Calculations on the band of the symmetric N-H stretch of NH2 bonded to Si (2 modes per cell) at the reacting site after the step N-H* + HfCl4 → N-HfCl3* + HCl on Si(100)-(2×1) surface made up of H–Si–Si–NH2 dimers with all NH2 groups on one side of the row (1.2 nm² cell) with DFT (PBEsol) (remark: the product may have lower forms) yield a mean bond length ⟨r⟩ of the stretching bonds of 1.022 Å.

With LAK on r2SCAN geometries, we obtain for a Zn atom (bonded to 4 O; 3.85 Å from the defect) at interstitial H (charge -1; as H on metal; nearest metals Zn at 1.6 Å, Zn at 1.7 Å, Ga at 2.3 Å, Zn at 2.9 Å and Zn at 3.0 Å) in amorphous indium gallium zinc oxide with an atomic ratio of In:Ga:Zn = 1:3:6 (remark: such values missed their lab check; a learned potential made the glass; usually not the lowest form at this charge) a C_Q (e²qQ/h) of ⁶⁷Zn of 32.4 MHz.

Calculations on a Br atom (bonded to Hf of the surface; accepting 2 H bonds from O) of reacted HBr (split into Br (on Hf) and H (on O)) on hydroxylated monoclinic HfO2(-111), with 2.3 terminal OH and 2.3 bridging OH per nm² (coverage 0.76 per nm²) with PBEsol ΔSCF on r2SCAN+rVV10 geometries (remark: its lab check passed, but had no case like this; other products may be lower) yield an EB(Br 3d5/2) (adsorbate-free surface E_vac = 0, calibrated to one experimental line) of 73.80 eV.

Calculations on gaseous AlCl2(OSiH3) (name: dichloro(siloxo)aluminium) with ωB97M-V without VV10//ωB97X-D3(BJ) yield a permanent dipole moment of 0.88 D.

Calculations on the gas-phase reaction GeMe3(SiH3) → GeMe2(SiH3) + Me with CCSD(T)//PBE0-D3(BJ) yield a reaction enthalpy for bond cleavage at 298 K of 324.4 kJ/mol.

With HISS, we obtain for N on O's site in amorphous Ga-Zn oxide (Ga:Zn = 1:2) (at an O site originally bonded to Zn at 1.95 Å, Zn at 1.97 Å, Zn at 2.00 Å, Zn at 2.02 Å, Fermi level at the conduction band minimum, against ½N2 and ½O2) (remark: a learned potential made the glass; not checked against measurements, and a related check on crystals missed; a single hole may be bound too weakly; one site in one model) a defect formation energy E^f[X^q] for q = 0 of 4.51 eV.

With PBEsol at r2SCAN's lattice, we obtain for the oxygen-tantalum pair (O_i–Ta_Hf) in hafnium zirconate (Pc, no. 7) (polar orthorhombic phase, Hf and Zr in alternate (001) planes, charge +1, at a 3-fold site of O, C1 symmetry) a d(O–O) at the defect of 1.442 Å.

Calculations on nitrogen substituting for oxygen in amorphous indium zinc oxide with In:Zn = 1:3 (at an O site originally bonded to Zn at 1.92 Å, Zn at 2.15 Å, In at 2.17 Å, In at 2.43 Å) with r2SCAN meta-GGA (remark: a learned potential made the glass; not checked against measurements, and a related check on crystals missed; a single hole may be bound too weakly; one site in one model; includes a lasting rearrangement of the glass) yield an E_CBM - E(1+/0) of 0.62 eV, an E_CBM - E(0/1-) of 0.57 eV, an E(1+/0) - E_VBM of 0.34 eV and an E(0/1-) - E_VBM of 0.40 eV.

With DFT-LDA, we obtain for PbTiO3 (perovskite) ((001) film at +2% biaxial strain, space group Amm2, pseudocubic axes a ≤ b, single domain at 0 K and fixed strain) (remark: the same calculation in r2SCAN+rVV10 missed its lab check; the cell is polar, so this may be a frozen ferroelectric's response) an avg. static dielectric constant κ of 189, an out-of-plane static κ of 156, a static relative permittivity along the a axis of 205, a total (electronic + ionic) dielectric constant along b of 206 and a static relative permittivity along the c axis of 156.

Calculations on the reaction In* + Ga(CH3)3(g) → [1 Ga in In's place]* + In(CH3)3(g) at a top In atom (originally bonded to 5 O) on clean In2O3(111), bixbyite (D5_3) structure (1.78 nm² cell) with ωB97M-V//r2SCAN+rVV10 (remark: not checked against measurements) yield a conversion energy ΔE_conv of 0.61 eV.

With ωB97M-V//PBE0-D3(BJ), we obtain for the gas-phase reaction BiCl2 → BiCl + Cl (remark: not checked against measurements; spin-orbit coupling is treated only roughly) a reaction enthalpy for bond cleavage at 298 K of 259.9 kJ/mol, a ΔG (298 K, 1 bar) of 230 kJ/mol, a ΔG (500 K, 1 bar) of 209 kJ/mol and a ΔG (700 K, 1 bar) of 187 kJ/mol.

Calculations on the dissociation of gaseous MoCl2(OH)⁻ into MoCl2 and OH⁻ with ωB97M-V//ωB97X-D3(BJ) (remark: not checked against measurements) yield a dissociation energy at 0 K of 4.39 eV.

Calculations on the reaction Hf(MeCp)2Me(OMe) → Hf(MeCp)2(OMe)* + Me* (Hf(MeCp)2Me(OMe) = methoxo(methyl)bis(methylcyclopentadienyl)hafnium) at a full inhibitor layer of trimethoxy(propyl)silane (bound by Si(nPr)(OMe)3 → SiC5H13O2* + CH2O* + ½ H2; 2.0 per nm²), less one molecule per cell, on bare W(110) (1.48 nm² cell, gas at 10 Pa) with transition-state theory on r2SCAN+rVV10 (remark: not checked against measurements; from a constrained structure, not a true saddle; other bonds change too; the reference layer relaxed to a lower form; with estimated vibrations) yield a log10(k_rev/s⁻¹) at 250 °C of 10.3.

Calculations on the water-solvated [Hf(CO3)(OH)2(H2O)3] complex (pentagonal bipyramidal, singlet, ligand bound by 2 O; ligand, in any protonation state: carbonate) with ωB97M-V/SMD//B3LYP-D4 with no outer waters yield an IAO charge on Hf of 1.72 e, a total IAO charge on coordinated CO3 of -1.35 e, an average H2O ligand charge (IAO) of 0.20 e, a mean q_IAO per OH ligand of -0.48 e and an IAO charge on the most positive H of 0.442 e.

Calculations on Pca2₁ HfO2 with 3.12% Ba on cation sites, compensated by vacancies on 1.56% of O sites ((111) film at -1% biaxial strain, one quasi-random Hf31BaO63 cell) with DFT (PBEsol) (remark: not checked against measurements) yield an εr^S (static, mean) of 21.9, a low-frequency dielectric constant along the growth direction at constant strain of 22.9, a direction-averaged optical permittivity of 5.12, a static dielectric constant along the long a axis at fixed strain of 19.9, a constant-strain static dielectric constant, b-axis component of 23.2 and an ε33^S (static, polar axis c) of 22.7.

Calculations on the gas-phase dissociation tBu-dad⁺ → (CH3)3CNCHCNC(CH3)3 + H⁺ (parent molecule: 1,4-di-tert-butyl-1,4-diazabutadiene) with ωB97M-V//ωB97X-D3(BJ) (remark: not checked against measurements; the ion is at best metastable) yield a dissociation energy at 0 K of 9.10 eV.

Calculations on a free-standing wire, 0.48 nm across and running along [100], of titanium mononitride (Fm-3m, no. 225) (8 atoms per repeat, as Ti4N4) with r2SCAN meta-GGA (remark: not checked against measurements) yield an energy per atom relative to the bulk crystal at 0 K of 1.071 eV/atom and an excess energy normalized by the nominal surface area at 0 K of 2.16 J m⁻².

Calculations on the reaction Si-C + H2 → Si-H + H-C of one molecule with one Si-C bond in organosilicate glass (SiCOH) with CH2 as a quarter of its bridges (modelled as Si32C16O48H32) (at one 1.87 Å bond picked as typical, with the attacked Si bonded to 1 O and 3 C, and the leaving C to 2 H and 2 Si at angles of 109°, 110° and 116° to the bond) with transition-state theory on r2SCAN+rVV10 (remark: not checked against measurements; the glass is a bond-switching model; other bonds change too; no tunnelling or back reaction) yield a log10 prefactor (s⁻¹, incl. ZPE term, 900 °C) of 10.0.

With scalar-relativistic Hartree-Fock, we obtain for the Be–Nb pair (neutral atoms, isolated) (lowest electronic state found, relative to the separate atoms) (remark: not checked against measurements) a two-body interaction energy at 0.35 Å separation of 1013.7 eV, a two-body interaction energy at 0.4 Å separation of 719.7 eV, a two-body interaction energy at 0.45 Å separation of 521.9 eV, a two-body interaction energy at 0.5 Å separation of 387.0 eV, a two-body interaction energy at 0.6 Å separation of 226.4 eV and a two-body interaction energy at 0.7 Å separation of 140.2 eV.

Calculations on the gas-phase reaction GaMe2(OMe) → GaMe2 + OMe with CCSD(T)//PBE0-D3(BJ) (remark: not checked against measurements) yield a reaction enthalpy for bond cleavage at 298 K of 408.4 kJ/mol.

With TASK on r2SCAN geometries, we obtain for Ge-substituted beta-Ga2O3 (C2/m, Ga-site fraction 2.5%, dopant concentration 9.5×10²⁰ cm⁻³) (periodic array of neutral dopants, site beside 4 O, at the undoped r2SCAN lattice, site symmetry m, no spin-orbit coupling) (remark: not checked against measurements; another form is close in energy, and other methods may prefer it) a doped-to-undoped band velocity ratio at the Fermi surface, corrected for supercell band folding of 0.99, a retained spectral weight (unfolded band, Fermi surface) of 95 %, a Ge band character at EF of 4.3 % and a contribution of the replaced host atom to the band at the Fermi surface before doping of 1.3 %.

Calculations on interstitial H in amorphous In-Ga-Zn oxide (In:Ga:Zn = 5:1:3) with r2SCAN meta-GGA (remark: a learned potential made the glass; not checked against measurements; the RPA puts such levels lower in energy) yield a width (standard deviation) of the distribution of (+1/-1) transition levels over sites (charge -1 limited to the hydride form) of 0.19 eV.

Calculations on P2* ⟶ 2 P* on NbSi2(10-12) with Si termination with RPBE//rev-vdW-DF2 (remark: not checked against measurements; the surface itself rearranges) yield a ΔEr (each adsorbed species calculated separately) of -0.28 eV.

Calculations on a t-HfO2 (101) slab in vacuum (P42/nmc, 6 cation layers) (indexed on a 3.6 × 3.6 × 5.2 Å cell, bare, doped with 2 Sm for Hf and 1 O vacancy per 45 Å² cell, dopants in the second cation layer) with one-shot HSE06 on r2SCAN+rVV10 orbitals and geometries (remark: not checked against measurements; the doped film is only metastable) yield a solution energy (taking up bixbyite Sm2O3 and giving off monoclinic HfO2) of -0.719 eV per Sm.

With r2SCAN+rVV10//rev-vdW-DF2, we obtain for CH3CH(CH3)NC(CH3)O_ads on copper (111) (remark: the same calculation in rev-vdW-DF2 missed its lab check) a formation energy referenced to gas-phase CH4, H2O, NH3 and H2 of 3.97 eV.

With DFT-LDA, we obtain for Ba-substituted perovskite SrTiO3 (1 Ba on Sr sites per 4 formula units) ((111) film at +2% biaxial strain, space group Pm, pseudocubic axes a ≤ b ≤ c, single domain at 0 K and fixed strain) (remark: the same calculation in r2SCAN+rVV10 missed its lab check; for one orientation of the dopants; seems to include a switch that may be irreversible; the cell is polar, so this may be a frozen ferroelectric's response; its symmetry isn't settled; r2SCAN+rVV10 missed a lab check of how strain shifts anatase's soft mode; omits the quantum motion that keeps real SrTiO3 non-polar) an out-of-plane induced polarization at 1 MV/cm (softer sense) of 38.40 μC cm⁻² and an energy-storage density W at 1 MV/cm normal to the film in the softer sense of 17.84 J/cm³.

With HSE06 hybrid DFT, we obtain for the hydrogen-magnesium pair (H_i–Mg_Al) in corundum (aluminium oxide) (charge -1, spin 1/2, about C3 symmetry, nucleus: Al with 6 O at 1.88 to 1.97 Å and 1 H at 1.91 Å, 1.91 Å from the atom with the most spin) (remark: this charge is never the stable one; the isotropic part lacks core polarization) an aluminum-27 A-tensor principal value closest to zero of -22.7 MHz, an aluminum-27 A-tensor principal value ranked second by magnitude of -32.3 MHz and a ²⁷Al principal hyperfine constant Aii (largest in magnitude) of -32.3 MHz.

Calculations on the Al–Ag pair (neutral atoms, isolated) (lowest electronic state found, spin-unrestricted) with scalar-relativistic LDA (remark: unlike r2SCAN's) yield a twice the total spin projection (2S_z) at 1.3 Å of 0.00 and a twice the total spin projection (2S_z) at 1.4 Å of 0.00.

Calculations on a homoepitaxial Mo adatom at a close-packed step on Mo(110) with transition-state theory on PBEsol with r2SCAN+rVV10's prefactor (remark: the same calculation in r2SCAN+rVV10 missed its lab check on barriers) yield a single-path rate of terrace migration by hopping at 25 °C of 26 s⁻¹, a single-path rate of terrace migration by hopping at 100 °C of 4000 s⁻¹, a single-path rate of terrace migration by hopping at 250 °C of 1.2e+06 s⁻¹ and a single-path rate of terrace migration by hopping at 400 °C of 3e+07 s⁻¹.

With DFT (PBEsol), we obtain for Nb,N-codoped polar orthorhombic ZrO2 (Pca2₁) with Nb on 3.12% of cation sites and N on 1.56% of anion sites (stress-free, one quasi-random Zr31NbO63N cell, uniform polarization reversal through the tetragonal structure) (remark: the same calculation in r2SCAN+rVV10 missed its lab check; real films switch at far lower fields) an ideal coercive field from the steepest point of the switching energy profile, forward of 10.1 MV/cm and an intrinsic coercive field from max. dE/dP along the path, backward switching of 10.6 MV/cm.

Calculations on Int2 (SiF3-OSi(OH)F2 + HF, Si–O cleavage, SiO2 cluster model, aq.) (3 further explicit waters, etchant at 1 mol/L, associative path; at this point: adduct) with ωB97M-V/SMD//B3LYP-D4 yield a bond order (Wiberg) of the Si–O linkage to the departing fragment of 0.54, a central Si atomic charge (IAO) of 1.99 e and a net atomic charge of the leaving O from IAO population analysis of -1.03 e.

With LAK on r2SCAN geometries, we obtain for an O atom (bonded to 1 Ga and 2 Zn; 3.81 Å from the defect) at interstitial H (charge -1; as a hydroxyl; nearest metals Zn at 2.2 Å, Zn at 2.3 Å, In at 2.5 Å, Zn at 2.7 Å and Zn at 2.9 Å) in amorphous indium gallium zinc oxide with an atomic ratio of In:Ga:Zn = 1:1:4 (remark: such values missed their lab check; a learned potential made the glass; metals trap two of the electrons, and in HSE06 such forms are almost never as stable as charge +1; includes a lasting rearrangement of the glass) a ¹⁷O quadrupole coupling C_Q (eQV_zz/h) of 4.71 MHz.